crystal & symmetry & functional & formation energy [eV/atom] \\
\hline
Mg2CdZnS4 & Cm & HSE06 & -1.22 \\
RuPt$_{4}$ & I4/m & r2SCAN & 0.01 \\
SrAl$_{2}$C$_{2}$ & P-3m1 & RPA@r2SCAN & -0.29 \\
VW$_{2}$C$_{2}$ & Immm & r2SCAN & -0.20 \\